HSE06 ΔSCF on r²SCAN geometries gives an O atom (of a hydroxyl; neighbours Zn at 2.08 Å (which has 3 O), In at 2.15 Å (6 O), In at 2.43 Å (6 O); H at 0.968 Å; 0.97 Å from the defect) at interstitial H (charge -1; as a hydroxyl; nearest metals Zn at 2.5 Å, In at 2.6 Å, In at 2.7 Å, In at 2.7 Å and In at 2.7 Å) in amorphous InGaZnO4 (cooled at 3 K/ps) (remark: a learned potential made the glass; metals trap two of the electrons, and in HSE06 such forms are almost never as stable as charge +1; includes a lasting rearrangement of the glass; without the cell's charged background, about 0.2 eV higher per unit of positive charge) an O 1s core-level shift (CLS) from the mean O binding energy in the pristine film of 1.48 eV. LAK ΔSCF on r²SCAN geometries predicts that a Zn atom (neighbours O at 1.94, 1.96, 1.96 and 1.96 Å; nearest metal Ga at 3.11 Å; 3.59 Å from the defect) at an O vacancy (charge +2; the missing O was bonded to 2 Ga and 1 Zn; nearest metals Ga at 2.0 Å, Ga at 2.1 Å, Zn at 2.1 Å, Ga at 2.2 Å and Ga at 3.2 Å) in a-Ga-Zn-O (cation ratio Ga:Zn = 1:1) (remark: not checked against measurements; a learned potential made the glass; includes a lasting rearrangement of the glass; without the cell's charged background, about 0.2 eV higher per unit of positive charge) has a Zn 2p core-level shift (CLS) from the mean Zn binding energy in the pristine film of -0.64 eV. r²SCAN+rVV10//rev-vdW-DF2 gives the reaction N2H4* → 2 NH2* on Mo(321) precovered with 1.2 PhEt per nm² (1.67 nm² cell, PhEt: ethylbenzene) (remark: not checked against measurements) a surface reaction energy ΔE, each adsorbate in its own cell of -3.84 eV. PBEsol on r²SCAN geometries predicts that one impact of a neutral 5 eV F atom on (2×1)-reconstructed silicon (100) surface with one chlorine atom bonded to each dimer atom (normal incidence, impact parameter 1.91 Å to Si (1.2 Å below the top) and 0.14 Å to another Si (2.5 Å below the top), slab at 0 K) (remark: not checked against measurements; one trajectory, not a mean) has an energy of the relaxed slab containing the F, plus the ejecta at rest, minus that of the untouched slab and the free projectile of -3.01 eV. DFT (LDA) gives Si-substituted Pca2₁ Hf$_{0.25}$Zr$_{0.75}$O$_2$, 6.25% of cation sites (0 GPa, one Zr$_{23}$Hf$_7$Si$_2$O$_{64}$ quasirandom supercell, spatially uniform +P to −P switching, cross-plane oxygen motion through Pbcm) (remark: the same calculation in r2SCAN+rVV10 missed its lab check; a more distorted form of the stress-free polar phase is lower; real films switch at far lower fields) an intrinsic coercive field for forward switching, from the steepest slope of the energy path of 19.8 MV/cm and a backward intrinsic coercive field (maximum-slope estimate from the switching path) of 19.6 MV/cm. hybrid DFT (HSE06) predicts that Li on Al's site next to Zn on Al's site in wurtzite AlN (P63mc) (charge 0, spin 3/2, about Cs symmetry, nucleus: Al with 4 N at 1.87 to 1.89 Å, 1.89 Å from the atom with the most spin, mean of 2 alike, the higher in isotropic coupling's size of 2 such) has an aluminum-27 nuclear quadrupole coupling eQV_zz/h of 3.61 MHz, an asymmetry parameter of the electric-field-gradient (EFG) tensor of 0.51, a site spin magnetisation (Voronoi-cell integration) of -0.002 electrons, a site-projected net spin of s character (PAW sphere) of -0.003 electrons, a p contribution to the site's PAW-sphere spin magnetisation of -0.005 electrons and a d-projected spin magnetization within the atom's PAW sphere of 0.004 electrons. hybrid DFT (HSE06) predicts that $\mathrm{Pd_{Zn}}$ in zinc(II) oxide (charge -1, spin 1/2, about Cs symmetry, nucleus: Zn with 4 O at 1.95 to 1.98 Å, 2.96 Å from the atom with the most spin, mean of 2 alike) has a ⁶⁷Zn electric quadrupole coupling e²qQ/h of -7.12 MHz, an asymmetry parameter of the electric-field-gradient (EFG) tensor of 0.80, a site spin magnetisation (Voronoi-cell integration) of 0.009 electrons, a site-projected net spin of s character (PAW sphere) of -0.001 electrons and a d-projected spin magnetization within the atom's PAW sphere of 0.004 electrons. RPBE predicts that tetragonal tin (I4$_1$/amd) (tI4 β-Sn-type structure, tension along [110] under uniaxial stress) (remark: the same calculation in r2SCAN missed its lab check) has an ideal tensile strength σ$_{ideal}$ at the first Cauchy stress maximum of 3.18 GPa. DFT (r2SCAN) gives an O vacancy with added 2 H near the interface of SiO2 on the polar faces of 4H-SiC (2.6 Å into the amorphous SiO$_2$ from interface 1, the Si face (0001) of 4H-SiC against SiO$_2$) (remark: one site in one model; not checked against measurements) a binding energy of 2 H relative to free atoms (positive = bound), in charge state 0 before and after of 5.19 eV, a binding energy (positive if bound) relative to 2 free H atoms (Fermi level at mid-gap of 4H-SiC) of 5.19 eV and a binding energy (positive if bound) relative to 2 free H atoms (Fermi level at the CBM of 4H-SiC) of 5.19 eV. transition-state theory on HSE06-D3(BJ)//r²SCAN+rVV10 predicts that the reaction PHC(CH3)3* → PH* + H* + CH2C(CH3)2(g) (β-hydride elimination; the group's β H atom goes to a surface As atom that is bonded to its site) at two bonded surface atoms (Al-PHC(CH3)3 and As-H) on otherwise uncovered (110) surface of AlAs (1.36 nm² simulation cell) (remark: not checked against measurements; a lower path may exist; its electronic state is in doubt) has a log10 of the rate coefficient for crossing the barrier, in s⁻¹, at 400 °C of -8.6, a log10 of the rate coefficient for crossing the barrier, in s⁻¹, at 550 °C of -4.4 and a log10 of the rate coefficient for crossing the barrier, in s⁻¹, at 700 °C of -1.5. DFT (PBEsol) predicts that Pca21-phase HfO$_2$ doped with 6.25% Y and 3.12% Ce (cation-site basis) and containing 1.56% compensating O vacancies (O-site basis) (mechanically free, single Hf$_{29}$Y$_2$CeO$_{63}$ SQS, monodomain, long axis as 1, polarization as 3, sign of P taken from the fluorite reference) (remark: not checked against measurements) has a piezoelectric strain coefficient d$_{33}$ of -2.0 pm/V, a piezoelectric strain coefficient d$_{31}$ of -1.8 pm/V, a piezoelectric strain coefficient d$_{32}$ of -2.2 pm/V, a piezoelectric strain coefficient d$_{15}$ of -1.8 pm/V, a piezoelectric strain coefficient d$_{24}$ of 7.9 pm/V and a clamped-film piezoelectric coefficient d33,f along c of -3.36 pm/V. r²SCAN on HSE06 geometries predicts that the ($\mathrm{Hf_{Y}}$–$\mathrm{F_{O}}$) defect complex in cubic yttria (charge -1, spin 1/2, on the Y site with 6 O at a mean 2.28 Å, about C1 symmetry, nucleus: Y with 6 O at 2.24 to 2.38 Å, 3.71 Å from the atom with the most spin) has a site spin magnetisation (Voronoi-cell integration) of 0.130 electrons. RPBE on r²SCAN geometries gives a recoil event initiated on the boron sublattice of cubic boron nitride (F$\bar{4}$3m) (E$_{PKA}$ = 35.7 eV, one run, T = 0 K, 184 atoms, CN = 4 (N), initial velocity ≈3° off [100] and 53° off the PKA→bonded neighbor vector, impact parameter b = 0.2 Å to B 3.6 Å ahead) (remark: not checked against measurements) a trajectory's peak potential energy above that of the defect-free crystal of 26.93 eV. PBEsol on HSE06 geometries gives the ($\mathrm{B_{Mg}}$–$\mathrm{Al_{Mg}}$) defect complex in magnesia (charge +1, spin 1/2, about Cs symmetry, nucleus: Al with 6 O at 1.91 to 2.07 Å, part of the defect, 3.5 Å from the atom with the most spin) (remark: the sign means little, as η is near 1) an aluminum-27 nuclear quadrupole coupling eQV_zz/h of -2.11 MHz. rev-vdW-DF2 gives an ordered monolayer of the phosphonic acid C8H19O3P (R-PO(OH)2 → RPO3* + H2, R = octyl) on clean Rh(111) (1-molecule cell, 4.02 molecules/nm²) (remark: this kind of calculation missed its lab check; such changes were mostly too negative) a work function change upon coating of -1.07 eV. HSE06 on r²SCAN geometries predicts that an O atom (bonded to 3 Ga; 3.44 Å from the defect) at interstitial H (charge +1; as a hydroxyl; nearest metals Ga at 2.5 Å, In at 2.6 Å, Ga at 2.7 Å, In at 2.9 Å and Ga at 2.9 Å) in amorphous In-Ga-Zn oxide (In:Ga:Zn = 2:3:1) (remark: such values missed their lab check; a learned potential made the glass) has a nuclear quadrupole coupling constant C_Q of ¹⁷O of 6.18 MHz.